{"compound": "ferroelectric orthorhombic hafnium oxide", "system": "point defect V_{O}, charge state -1, total spin 1/2, O site with CN = 4 (avg. O–Hf 2.18 Å), point group ≈ C1", "method": "r2SCAN on HSE06 geometries", "remark": "the electron may be partly the host's own", "net spin on all the Hf atoms [electrons]": 0.70, "net spin on all the O atoms [electrons]": 0.30}